Within r2SCAN with HSE06 band edges, the interface between NiSi and Ga2AsSb(001) (remark: this method failed a lab check: a barrier's change between two contacts on one III–V crystal; this method failed a lab check: a barrier's change between two nitrides or other such compounds on Si or Ge) is found to have an electron barrier of 0.13 eV and a hole barrier of 0.28 eV.
F as an interstitial at the interface of PtSi(110) on Si(111) (1.3×10¹⁴ per cm²) was studied in r²SCAN (remark: another sort of site lies lower; a nearly equal site gives another shift; an idealized interface; this method failed its lab check), where its electron barrier equals 0.41 eV and its hole barrier equals 0.36 eV.
a V3Sb(110)/InGaAs2(100) [zincblende (110)] stack was studied in r2SCAN+rVV10 (remark: this method failed a lab check: work of separation), where its work of separation equals 3.63 J/m².
Within r2SCAN+rVV10 with HSE06 band edges, I41/amd Sn(100) on Pnma SrTa2O6(100) (remark: this method failed a lab check: a barrier's change between two metals on one substrate) is found to have an electron barrier of 0.09 eV and a hole barrier of 4.71 eV.
the Al(111)/Si3N4(10−10) (β-silicon nitride structure) interface was studied in r2SCAN+rVV10, where its spacing equals 2.00 Å.
Within r2SCAN with HSE06 band edges, NbH2 on Si(001) (remark: this method failed its lab check) is found to have an electron barrier of 0.37 eV and a hole barrier of 0.75 eV.
Within r2SCAN+rVV10 with HSE06 band edges, InGaP2(001) [zincblende (100)] on cubic PbTiO3(100) is found to have a valence offset (film less substrate) of 1.50 eV and a conduction offset (film less substrate) of 0.58 eV.
Within r²SCAN, the interface between HfSi and diamond(100) is found to have an interface energy of 2.81 J/m².
an Ir(110)/NaLuS2(10-14) stack was studied in r2SCAN+rVV10 (remark: this method failed a lab check: work of separation), where its work of separation equals 2.49 J/m².
Within r2SCAN with HSE06 band edges, the interface between HfNi2Ga and O-terminated diamond(110) (remark: this method failed its lab check) is found to have an electron barrier of 3.95 eV and a hole barrier of 1.35 eV.
a LuRh2(111)/ZrB2(10-11) stack was studied in r2SCAN+rVV10, where its work of separation equals 4.23 J/m², its shortest distance across equals 2.12 Å and its contact potential equals 1.10 eV.
the Si0.75Ge0.25/Si(001) heterostructure with an interfacial Ge or Si atom replaced by B (at a coverage of 1.69 × 10¹⁴ atoms cm⁻²) was studied in r²SCAN (remark: the alloy is an ordered stand-in), where its segregation energy (from the interior of Si) equals -0.09 eV, its segregation energy (from the interior of Si0.75Ge0.25) equals 0.02 eV and its partition energy (inside Si0.75Ge0.25 less inside Si) equals -0.11 eV.
the interface between Nb and BAs(001) was studied in r2SCAN with HSE06 band edges (remark: this method failed a lab check: a barrier's change between two contacts on one III–V crystal; this method failed a lab check: a barrier's change between two nitrides or other such compounds on Si or Ge), where its electron barrier equals 0.81 eV and its hole barrier equals 0.95 eV.
MgIn2S4(100) on hexagonal GaN(11-20) was studied in r2SCAN+rVV10 with HSE06 band edges, where its valence offset (film less substrate) equals -1.05 eV and its conduction offset (film less substrate) equals -1.52 eV.
Within a dielectric-dependent hybrid+SOC, PbHfO3/PbZr0.25Ti0.75O3 on KNbO3(001) is found to have a hole barrier from the first layer into the second of -0.177 eV, a calculated first layer's gap of 3.058 eV and a calculated second layer's gap of 2.476 eV.
In0.375Al0.25Ga0.375As/In0.8125Al0.1875As0.3125P0.6875 on In0.4375Ga0.5625As(110) was studied in HSE06+SOC, where its electron barrier from the first layer into the second equals 0.140 eV, its hole barrier from the first layer into the second equals 0.241 eV, its calculated first layer's gap equals 1.075 eV and its calculated second layer's gap equals 1.455 eV.
the body-centered cubic W(100)/In2O3(100) interface was studied in r2SCAN+rVV10 with HSE06 band edges (remark: this method failed a lab check: a barrier's change between two metals on one substrate), where its electron barrier equals -0.41 eV and its hole barrier equals 3.01 eV.
Within r2SCAN+rVV10, a CdO(100)/MgF2(100) stack is found to have a work of separation of 0.39 J/m², a shortest distance across of 2.15 Å and an interface dipole of -1.60 eV.
the amorphous Ba0.5Y0.5O1.07N0.12–Si interface was studied in dielectric-dependent PBE0 (remark: a learned potential made the glass; this method failed its lab check), where its calculated insulator gap equals 3.263 eV.
Within r2SCAN+rVV10 with HSE06 band edges, HfS3(001) on Mg3BN3(10-10) is found to have a valence offset (film less substrate) of -1.16 eV and a conduction offset (film less substrate) of -1.80 eV.
Within HSE06 with r2SCAN's spin-orbit shift, a bilayer with CdPSe3 on top of MoS2 is found to have a calculated lower sheet's gap of 2.074 eV and a calculated upper sheet's gap of 2.368 eV.
Within r²SCAN, interfacial Cl_i in GeO2/Ge(111) (at a coverage of 1.79 × 10¹⁴ atoms cm⁻²) (remark: another sort of site lies lower; a nearly equal site gives another shift; energies inside the insulator are largely the cost of charging the slab; an idealized interface; this method failed its lab check) is found to have an energy relative to the main interface site (in place of Ge, in the interior of Ge) of 1.63 eV, an energy relative to the main interface site (as an interstitial, in the interior of Ge) of 1.75 eV, an energy relative to the main interface site (as an interstitial, in the interface) of 0.00 eV, an energy relative to the main interface site (in place of O, in the interface) of -0.32 eV, an energy relative to the main interface site (as an interstitial, in the interior of GeO2) of 1.30 eV and an energy relative to the main interface site (in place of O, in the interior of GeO2) of 0.47 eV.
Within r2SCAN+rVV10, a Pd3B(010)/ScAl3N4(010) [wurtzite (11-20)] stack is found to have a shortest distance across of 2.10 Å and an interface dipole of 0.65 eV.
Within r2SCAN+rVV10 with HSE06 band edges, Ca2ZnN2(110) on AlN(10-10) is found to have a valence offset (film less substrate) of 0.46 eV and a conduction offset (film less substrate) of -3.58 eV.